1. gaseous Zn(C2H4)(C2H5): ωB97M-V//ωB97X-D3(BJ) ground-state spin multiplicity (2S+1) 2